vdW-DF-cx run on orthorhombic AlCuSTe in I2_12_12_1, No. 24, Ge replacing Al, 1 in 8 finished: calculated widest gap near the Fermi level = 0.385 eV, calculated gap between filled and empty levels = 0.000 eV
rSCAN run on SnGeCSi5 in P222 finished: calculated band gap = 0.00 eV
PBEsol run on monoclinic HgZnCd4S4Se2 in Cm, No. 8 finished: hole mass (harmonic mean over directions) = 0.230 m_e, shear modulus (Hill average) = 18.03 GPa, Young's modulus (Hill average) = 49.16 GPa, highest zone-centre vibration of the computed cell = 294.9 cm⁻¹, energy of mixing from Cd2HgS2Se and Cd2ZnS2Se in the Cmc21 structure = 3.725 meV/atom, Poisson's ratio (Hill average) = 0.364
LDA run on trigonal YMg2As2 in P-3m1, No. 164 finished: density of states within about 0.2 eV of the Fermi level = 0.345 states/eV per atom
optB86b-vdW run on SrPdGe3 in I4mm, Cu substituting for Pd, 1 in 5 finished: density of states within about 0.4 eV of the Fermi level = 0.321 states/eV per atom
r2SCAN run on hexagonal Al5Ba4 in P6_3/mmc, No. 194 finished: lattice constant a = 6.086 Å, lattice constant c = 18.04 Å [experiment: a = 6.092, c = 17.782 Å (single crystal, X-ray diffraction)]
N12-SX run on tetragonal ZnLaPO(100) surface in P4/nmm, No. 129, 12.0 Å film finished: electron affinity = 2.10 eV
LDA run on CdI2 in R-3m, sheet, 1 layer finished: electron affinity = 3.94 eV